clean (001) face of HfO2 in the monoclinic phase, surface Hf atom (bonded to 5 O, and to N of the adsorbate; 0.8 Å below the adsorbate-free surface's top heavy atom) beside intact adsorbed NH3, surface coverage 0.95 nm⁻² by PBEsol ΔSCF on r2SCAN+rVV10 geometries (remark: its lab check passed, but had no case like this; the surface is metastable, as it has a lower form; its calibration, in a metal, may not carry over; less sure for a transition metal in a compound) -> Hf 4f7/2 BE (vs. E_vac of the adsorbate-free surface, one-point calibration to experiment) 21.78 eV
adsorbate-free Ru (0001) facet, Hf atom (bonded to 4 O, and to Ru of the surface) of intact adsorbed Hf(OEt)4, surface coverage 0.63 nm⁻² by PBEsol ΔSCF on r2SCAN+rVV10 geometries (remark: its lab check passed, but had no case like this; its calibration, in a metal, may not carry over; less sure for a transition metal in a compound) -> Hf 4f7/2 BE (vs. EF, one-point calibration to experiment) 15.01 eV